Computed values

r²SCAN gives Mg6Pt5Zn2 (Fd-3m) (no spin) a ΔHf of -0.70 eV per atom.
vdW-DF-cx predicts that TaSeO₃F₃ (P3, No. 143) has a ΔHf of -2.28 eV per atom.
r²SCAN predicts that Mg9MnO10 (Cmmm) has a ΔHf of -2.85 eV per atom.
r²SCAN predicts that Au₉Hf (C2/m, No. 12) has a ΔHf of -0.20 eV per atom.
r²SCAN+rVV10 gives Zr8Sn2N7 (P-3m1) a ΔHf of -1.68 eV per atom.
r²SCAN+D4 gives HgSbAs (R3m) a ΔHf of 0.06 eV per atom.
r²SCAN gives Al₄Co₃Li (Im3̄m, No. 229) a ΔHf of -0.40 eV per atom.
r²SCAN predicts that Sn₅O₆ (P2₁/c, No. 14) has a ΔHf of -1.49 eV per atom.
r²SCAN+rVV10 gives GaMgBaLiSiN₄ (I4₁/a, No. 88) a ΔHf of -1.00 eV per atom.
r²SCAN+rVV10 gives zinc iodide (P3m1, No. 156) a ΔHf of -0.52 eV per atom. Measurements on ZnI2 (tetragonal, I41/acd) find a formation enthalpy of -208.2 kJ/mol (298 K).
r²SCAN+U predicts that ZnFe₂Se₄O₁₂ (Pc, No. 7) has a ΔHf of -1.21 eV per atom.
r²SCANh predicts that K15MgIn15SnO32 (Cm) has a ΔHf of -1.81 eV per atom.
PBEsol gives ordered Zr₀.₇₅Ti₀.₂₅O₂ (I4̄2m, No. 121) a ΔHf of -3.40 eV per atom.
r²SCAN+U predicts that VMnCuO₄ (Cmcm, No. 63) has a ΔHf of -1.93 eV per atom.
r²SCAN+rVV10 gives barium cyanamide (R3̄m, No. 166) a ΔHf of -0.95 eV per atom. When BaCN2 (phase not stated) is measured, the formation enthalpy is -63.6 kcal/mol (298 K).
r²SCAN predicts that Ir10Pt2Au16Be10Cd2Al5 (I4/m) has a ΔHf of -0.49 eV per atom.
r²SCAN predicts that ZnLi₂F₄ (R3̄, No. 148) has a ΔHf of -2.86 eV per atom.
r²SCAN+rVV10 predicts that Sn₃In (P4̄m2, No. 115) has a ΔHf of 0.10 eV per atom.
r²SCAN+rVV10 predicts that KBC₇ (P6̄m2, No. 187) has a ΔHf of -0.12 eV per atom.
r²SCAN gives WBiBaTlO₆ (R3, No. 146) a ΔHf of -2.07 eV per atom.
HSEsol gives K40Cu7GaO16Se8 (Imm2) a ΔHf of -1.16 eV per atom.
r²SCAN+rVV10 gives Bi₁₁TlO₆F₂₄ (P1, No. 1) a ΔHf of -2.35 eV per atom.
r²SCAN predicts that YSb₃Si₄As₁₆Te₁₂ (P1, No. 1) has a ΔHf of -0.19 eV per atom.
r²SCAN predicts that Ga₂InNi₃ (P6/mmm, No. 191) has a ΔHf of -0.32 eV per atom.
r²SCAN predicts that CrV₃Ti₂B₂C₄ (Amm2, No. 38) has a ΔHf of -0.74 eV per atom.
r²SCAN predicts that Sr₄GeTe₂ (I4̄2d, No. 122) has a ΔHf of -1.40 eV per atom.
r²SCAN+rVV10 gives ZnCdSeS (Pna2₁, No. 33) a ΔHf of -0.82 eV per atom.
r²SCAN predicts that ZnBeO2 (Pna21) has a ΔHf of -2.28 eV per atom.
PBEsol gives CaLaAsTe (P4/mmm) a ΔHf of -1.52 eV per atom.
r²SCAN predicts that WTi₃C₄ (P6₃/mmc, No. 194) has a ΔHf of -0.80 eV per atom.
r²SCAN+rVV10 predicts that InS (I4/mcm) has a ΔHf of -0.58 eV per atom. Experimentally, InS (Pnnm) has a formation enthalpy of -33 kcal/mol (298 K).
vdW-DF-cx predicts that Bi₃Cu₂I₂ (R3̄m, No. 166) has a ΔHf of 0.10 eV per atom.